Free carriers (electrons) in SrCaF4 [R-3m] was studied in r²SCAN with spin–orbit coupling, where its Seebeck coefficient at 300 K (doping 1e+18 per cm³) equals -415 μV/K, its Seebeck coefficient at 300 K (doping 1e+19 per cm³) equals -223 μV/K and its Seebeck coefficient at 300 K (doping 1e+20 per cm³) equals -74 μV/K.
ScIn2AlO6 [R3] (at 300 K) was studied in DFT-r2SCAN, where its lattice thermal conductivity within one 100 nm grain (a) equals 5.5 W/(m K), its lattice thermal conductivity within one 100 nm grain (b) equals 5.5 W/(m K) and its lattice thermal conductivity within one 100 nm grain (c) equals 5.8 W/(m K).
Sm4Si2O7S3 [I4_1/amd] was studied in DFT-r2SCAN, where its mean on site force constant (Sm) equals 173 N/m, its mean on site force constant (Si) equals 726 N/m, its mean on site force constant (O) equals 295 N/m and its mean on site force constant (S) equals 106 N/m.
Within r²SCAN+rVV10, Na3ScBr6 [P-31c] is found to have a mean phonon frequency (Na) of 147 cm-1, a mean phonon frequency (Sc) of 213 cm-1 and a mean phonon frequency (Br) of 95 cm-1.
Ca3BN3 [P4/mmm] was studied in DFT-r2SCAN, where its rms displacement at 298 K (Ca, c) equals 0.084 Å, its rms displacement at 298 K (Ca, perpendicular to c) equals 0.082 Å, its rms displacement at 298 K (B, c) equals 0.093 Å, its rms displacement at 298 K (B, perpendicular to c) equals 0.080 Å, its rms displacement at 298 K (N, c) equals 0.091 Å and its rms displacement at 298 K (N, perpendicular to c) equals 0.093 Å.
LaDy3S6 [P2_1/m] (at 600 K) was studied in DFT-r2SCAN, where its median free path (heat carriers) equals 18 nm, its median speed (heat carriers) equals 2.2 km/s and its median lifetime (heat carriers) equals 8.7 ps.
SrB4O7 [Pmn21] was studied in DFT-r2SCAN (remark: signs depend on the cell's orientation), where its piezoelectric stress coefficient (e15) equals -0.30 C/m², its piezoelectric stress coefficient (e24) equals -0.07 C/m², its piezoelectric stress coefficient (e31) equals -0.66 C/m², its piezoelectric stress coefficient (e32) equals -0.62 C/m² and its piezoelectric stress coefficient (e33) equals -0.03 C/m².
Within DFT-r2SCAN, MgCdTe2 [Pm] is found to have a powder d of 19.1 pm/V, a largest d with pump and harmonic polarised alike of 29.4 pm/V and a Miller ratio of 0.160 pm/V.
Within DFT-r2SCAN, YCu [Pm-3m] is found to have a resistivity rise at 300 K of 0.35 % per K, a resistivity at 77 K of 4.0 μΩ cm, a resistivity of 8nm wire along best of three axes at 300 K of 27 μΩ cm, a current weighted mean free path at 300 K of 6.2 nm, a Drude lifetime at 300 K of 8.8 fs and an electronic thermal conductivity by Wiedemann Franz at 300 K of 38 W/(m K).
Within r²SCAN with spin–orbit coupling, Sr3Zn2P4 [C2/m] (remark: The undoped crystal's own electrons and holes change the coefficient by 10 μV/K or more up to 10²⁰ per cm³ at 300 K, up to 10²⁰ at 600 K and up to 10²⁰ at 900 K, and the second set's often at heavier doping and lower temperature too. Those values, of which some even have their sign reversed, hang on the overlap, and on giving electrons and holes the same relaxation time. r2SCAN can close a real gap. HSE06 gives these bands a gap of 0.26 eV) is found to have a undoped Seebeck coefficient (best conducting, 300 K) of 35 μV/K, a undoped Seebeck coefficient (best conducting, 600 K) of 49 μV/K, a undoped Seebeck coefficient (best conducting, 900 K) of 51 μV/K, a undoped Seebeck coefficient (second, 300 K) of -52 μV/K, a undoped Seebeck coefficient (second, 600 K) of -62 μV/K and a undoped Seebeck coefficient (second, 900 K) of -66 μV/K.
KBa4Sb3O [I4/mcm] was studied in r²SCAN+rVV10, where its isochoric specific heat at 298 K equals 0.224 J/(g K).
KNiH9C2O10 [P-1] was studied in r²SCAN+U, where its nearest neighbours (H–O) equals 0.98 Å, its nearest neighbours (C–O) equals 1.27 Å, its nearest neighbours (Ni–O) equals 2.05 Å and its nearest neighbours (K–O) equals 2.83 Å.
Within DFT-r2SCAN, CaMg2SbN [P4/mmm] (at 600 K) is found to have a lattice thermal conductivity (a) of 2.9 W/(m K), a lattice thermal conductivity (b) of 2.9 W/(m K) and a lattice thermal conductivity (c) of 2.0 W/(m K).
Holes in BaAuTeF [P4/nmm] was studied in HSE06 with spin–orbit coupling, where its highest power factor over relaxation time (300 K) equals 5.6 ×10¹⁰ W/(m K² s), its highest power factor over relaxation time (600 K) equals 13 ×10¹⁰ W/(m K² s) and its highest power factor over relaxation time (900 K) equals 24 ×10¹⁰ W/(m K² s).
Ru7IrO16 [Immm] (at 300 K) was studied in DFT-r2SCAN, where its lattice thermal conductivity (a) equals 44 W/(m K), its lattice thermal conductivity (b) equals 46 W/(m K) and its lattice thermal conductivity (c) equals 56 W/(m K).
Within DFT-r2SCAN, AlB2-type MgB2 is found to have a mean phonon frequency (Mg) of 282 cm-1 and a mean phonon frequency (B) of 588 cm-1.
Ag3MgF6 [P21/c] was studied in DFT-r2SCAN (remark: without LO-TO splitting), where its highest zone-center phonon frequency equals 468 cm-1.
CdZn3O4 [Pmn21] was studied in DFT-r2SCAN (remark: without LO-TO splitting), where its highest zone-center phonon frequency equals 546 cm-1.
Electrons in GaAlSb2 [P-4m2] was studied in r²SCAN with spin–orbit coupling (remark: The undoped crystal's own electrons and holes change the coefficient by 10 μV/K or more up to 10¹⁸ per cm³ at 900 K, and the second set's often at heavier doping and lower temperature too. Those values hang on the gap, and on giving electrons and holes the same relaxation time. r2SCAN usually makes a gap too narrow. HSE06 gives these bands a gap of 0.86 eV), where its highest power factor over relaxation time (with a coefficient of at least 100 microvolt per K, 300 K) equals 3.4 ×10¹⁰ W/(m K² s), its highest power factor over relaxation time (with a coefficient of at least 100 microvolt per K, 600 K) equals 16 ×10¹⁰ W/(m K² s) and its highest power factor over relaxation time (with a coefficient of at least 100 microvolt per K, 900 K) equals 60 ×10¹⁰ W/(m K² s).
D023-ZrGa3 [I4/mmm] was studied in DFT-r2SCAN, where its rms displacement along one axis at 0 K (Zr) equals 0.034 Å and its rms displacement along one axis at 0 K (Ga) equals 0.044 Å.
Within HSE06 with spin–orbit coupling, arsenopyrite-type RhSb2 is found to have a undoped conductivity over relaxation time (third, 300 K) of 0.080 ×10¹⁸ per Ω m s, a undoped conductivity over relaxation time (third, 600 K) of 1.1 ×10¹⁸ per Ω m s and a undoped conductivity over relaxation time (third, 900 K) of 4.0 ×10¹⁸ per Ω m s.
AuSiP [R3m] (at 300 K) was studied in DFT-r2SCAN, where its median free path (heat carriers) equals 52 nm, its median speed (heat carriers) equals 3.4 km/s and its median lifetime (heat carriers) equals 18 ps.
P-type conduction in BaTi6O13 [P-1] was studied in HSE06 with spin–orbit coupling, where its Seebeck coefficient at 600 K (doping 1e+18 per cm³) equals 747 μV/K, its Seebeck coefficient at 600 K (doping 1e+19 per cm³) equals 549 μV/K, its Seebeck coefficient at 600 K (doping 1e+20 per cm³) equals 352 μV/K and its Seebeck coefficient at 600 K (doping 1e+21 per cm³) equals 170 μV/K.
Within r²SCAN+rVV10, Sr3SnTe4 [P4/mmm] (remark: has imaginary modes) is found to have a most imaginary phonon frequency of -66 cm-1, a highest phonon frequency of 164 cm-1 and a highest longitudinal phonon frequency at gamma of 164 cm-1.
Within DFT-r2SCAN, ScPdSi [Pnma] is found to have a plasma energy (a) of 2.5 eV, a plasma energy (b) of 4.3 eV and a plasma energy (c) of 2.4 eV.
Within DFT-r2SCAN, CaSbF5 [Cc] is found to have a largest Pockels coefficient of 3.75 pm/V, a largest n3r of 13.2 pm/V and a largest n3r over the permittivity along the field of 1.69 pm/V.
Holes in BaLa2ZnS5 [I4/mcm] was studied in HSE06 with spin–orbit coupling, where its highest power factor over relaxation time (with a coefficient of at least 100 microvolt per K, 300 K) equals 8.7 ×10¹⁰ W/(m K² s).
Within DFT-r2SCAN, Ru3Al2B2 [Cmmm] is found to have a plasma energy (a) of 4.2 eV, a plasma energy (b) of 3.2 eV and a plasma energy (c) of 4.5 eV.
Sr2ZnWO6 [P2_1/c] (at 600 K) was studied in DFT-r2SCAN, where its cubic forces at classical thermal displacements percent of harmonic equals 21, its four phonon percent of heat carrying phonons scattering equals 20 and its tunnelling percent of conductivity equals 43.
Within DFT-r2SCAN, YbClF [P4/nmm] is found to have a formation energy of -3.38 eV/atom.
GeSb [C2/m] (at 300 K) was studied in r²SCAN+rVV10, where its frequency below which heat is carried (50%) equals 39 cm-1 and its frequency below which heat is carried (90%) equals 76 cm-1.
Rb5SiO4(OH) [C2/m] was studied in DFT-r2SCAN, where its static dielectric constant equals 8.3.